C$_{10}$H$_{15}$N$_3$O$_4$ (No. 7)
functional: r2SCAN+rVV10
electron density of states mass: 5.1 m_e
effective density of conduction states at 300 K: 2.9e+20 per cm³
distance to the next conduction band: 0.04 eV
hole mass: 4.6 m_e
hole density of states mass: 4.4 m_e
effective density of valence states at 300 K: 2.3e+20 per cm³

Co$_3$(BO$_3$)(PO$_4$) (No. 8)
functional: r2SCAN+U
electron density of states mass: 34 m_e
effective density of conduction states at 300 K: 4.9e+21 per cm³
distance to the next conduction band of its spin: 0.00 eV
hole mass: 14 m_e
hole density of states mass: 12 m_e
effective density of valence states at 300 K: 9.8e+20 per cm³

Ag$_3$TeSe$_3$Br (No. 160)
functional: r2SCAN+rVV10
electron density of states mass: 0.23 m_e
effective density of conduction states at 300 K: 2.7e+18 per cm³
distance to the next conduction band: 0.29 eV
hole mass: 0.90 m_e
hole density of states mass: 0.85 m_e
effective density of valence states at 300 K: 2e+19 per cm³

Bi$_6$Ti$_3$TeO$_{18}$ (No. 1)
functional: r²SCAN
electron density of states mass: 1.8 m_e
effective density of conduction states at 300 K: 5.8e+19 per cm³
distance to the next conduction band: 0.79 eV
hole mass: 6.3 m_e
hole density of states mass: 12 m_e
effective density of valence states at 300 K: 9.9e+20 per cm³

SnGe$_7$Te$_8$ (No. 160)
functional: r2SCAN+rVV10
electron density of states mass: 0.48 m_e
effective density of conduction states at 300 K: 8.3e+18 per cm³
distance to the next conduction band: 0.00 eV
hole mass: 0.11 m_e
hole density of states mass: 0.11 m_e
effective density of valence states at 300 K: 9.2e+17 per cm³

C7H8ClN3O4 (Cc)
functional: r2SCAN+rVV10
electron density of states mass: 5.7 m_e
effective density of conduction states at 300 K: 3.5e+20 per cm³
distance to the next conduction band: 0.00 eV
hole mass: 4.6 m_e
hole density of states mass: 11 m_e
effective density of valence states at 300 K: 9e+20 per cm³

BaSn$_2$O$_3$ (No. 74)
functional: r²SCAN
electron density of states mass: 0.81 m_e
effective density of conduction states at 300 K: 1.8e+19 per cm³
distance to the next conduction band: 0.61 eV
hole mass: 0.46 m_e
hole density of states mass: 0.84 m_e
effective density of valence states at 300 K: 1.9e+19 per cm³

CaB$_2$O$_4$ (No. 60)
functional: r²SCAN
electron density of states mass: 0.54 m_e
effective density of conduction states at 300 K: 1e+19 per cm³
distance to the next conduction band: 0.60 eV
hole mass: 3.0 m_e
hole density of states mass: 4.5 m_e
effective density of valence states at 300 K: 2.4e+20 per cm³

BaTaVO$_6$ (No. 143)
functional: r²SCAN
electron density of states mass: 15 m_e
effective density of conduction states at 300 K: 1.4e+21 per cm³
distance to the next conduction band: 0.03 eV
hole mass: 2.5 m_e
hole density of states mass: 2.4 m_e
effective density of valence states at 300 K: 9.1e+19 per cm³

BaAgIrF$_6$ (No. 149)
functional: r²SCAN
electron density of states mass: 0.61 m_e
effective density of conduction states at 300 K: 1.2e+19 per cm³
distance to the next conduction band: 0.70 eV
hole mass: 32 m_e
hole density of states mass: 27 m_e
effective density of valence states at 300 K: 3.6e+21 per cm³

NaCuMgF$_6$ (No. 149)
functional: r²SCAN
electron density of states mass: 28 m_e
effective density of conduction states at 300 K: 3.8e+21 per cm³
distance to the next conduction band of its spin: 0.01 eV
hole mass: 34 m_e
hole density of states mass: 29 m_e
effective density of valence states at 300 K: 3.9e+21 per cm³

La$_3$(TeO$_6$)(BO$_3$) (No. 173)
functional: r²SCAN
electron density of states mass: 1.3 m_e
effective density of conduction states at 300 K: 3.7e+19 per cm³
distance to the next conduction band: 0.09 eV
hole mass: 17 m_e
hole density of states mass: 15 m_e
effective density of valence states at 300 K: 1.5e+21 per cm³

CsNa$_2$TaO$_4$ (No. 121)
functional: r²SCAN
electron density of states mass: 0.55 m_e
effective density of conduction states at 300 K: 1e+19 per cm³
distance to the next conduction band: 2.18 eV
hole mass: 2.8 m_e
hole density of states mass: 9.9 m_e
effective density of valence states at 300 K: 7.8e+20 per cm³

MgIn2SnBr6 (R3)
functional: r2SCAN+rVV10
electron density of states mass: 1.4 m_e
effective density of conduction states at 300 K: 4.1e+19 per cm³
distance to the next conduction band: 0.52 eV
hole mass: 1.9 m_e
hole density of states mass: 6.2 m_e
effective density of valence states at 300 K: 3.9e+20 per cm³

Ca$_3$MgO$_4$ (No. 123)
functional: r²SCAN
electron density of states mass: 1.1 m_e
effective density of conduction states at 300 K: 2.8e+19 per cm³
distance to the next conduction band: 0.35 eV
hole mass: 1.6 m_e
hole density of states mass: 3.2 m_e
effective density of valence states at 300 K: 1.4e+20 per cm³

PrH$_2$I (No. 166)
functional: r2SCAN+rVV10
electron density of states mass: 3.7 m_e
effective density of conduction states at 300 K: 1.8e+20 per cm³
distance to the next conduction band: 0.37 eV
hole mass: 0.41 m_e
hole density of states mass: 0.66 m_e
effective density of valence states at 300 K: 1.4e+19 per cm³

SrSc2Te4 (Pnma)
functional: r2SCAN+rVV10
electron density of states mass: 0.73 m_e
effective density of conduction states at 300 K: 1.6e+19 per cm³
distance to the next conduction band: 0.13 eV
hole mass: 0.45 m_e
hole density of states mass: 0.68 m_e
effective density of valence states at 300 K: 1.4e+19 per cm³

TlCuPaS3 (Cmcm)
functional: r²SCAN
electron density of states mass: 8.6 m_e
effective density of conduction states at 300 K: 6.3e+20 per cm³
distance to the next conduction band of its spin: 0.00 eV
hole mass: 35 m_e
hole density of states mass: 23 m_e
effective density of valence states at 300 K: 2.7e+21 per cm³

Rb$_4$OI$_2$ (No. 139)
functional: r2SCAN+rVV10
electron density of states mass: 0.35 m_e
effective density of conduction states at 300 K: 5.3e+18 per cm³
distance to the next conduction band: 1.00 eV
hole mass: 1.6 m_e
hole density of states mass: 6.0 m_e
effective density of valence states at 300 K: 3.6e+20 per cm³

RbTlGeSeS2 (C2/m)
functional: r2SCAN+rVV10
electron density of states mass: 1.9 m_e
effective density of conduction states at 300 K: 6.6e+19 per cm³
distance to the next conduction band: 0.70 eV
hole mass: 0.94 m_e
hole density of states mass: 3.2 m_e
effective density of valence states at 300 K: 1.4e+20 per cm³

NaBi$_2$SbO$_6$ (No. 146)
functional: r²SCAN
electron density of states mass: 3.9 m_e
effective density of conduction states at 300 K: 2e+20 per cm³
distance to the next conduction band: 0.60 eV
hole mass: 6.7 m_e
hole density of states mass: 16 m_e
effective density of valence states at 300 K: 1.7e+21 per cm³

Bi$_2$HfS$_5$ (No. 63)
functional: r2SCAN+rVV10
electron density of states mass: 1.5 m_e
effective density of conduction states at 300 K: 4.5e+19 per cm³
distance to the next conduction band: 0.00 eV
hole mass: 0.68 m_e
hole density of states mass: 1.9 m_e
effective density of valence states at 300 K: 6.6e+19 per cm³

Rb$_2$N$_2$Se (No. 15)
functional: r2SCAN+rVV10
electron density of states mass: 2.9 m_e
effective density of conduction states at 300 K: 1.2e+20 per cm³
distance to the next conduction band: 0.00 eV
hole mass: 2.5 m_e
hole density of states mass: 5.9 m_e
effective density of valence states at 300 K: 3.6e+20 per cm³

Na$_4$Cr$_3$NpS$_8$ (No. 166)
functional: r²SCAN
electron density of states mass: 3.2 m_e
effective density of conduction states at 300 K: 1.5e+20 per cm³
distance to the next conduction band of its spin: 0.11 eV
hole mass: 25 m_e
hole density of states mass: 15 m_e
effective density of valence states at 300 K: 1.4e+21 per cm³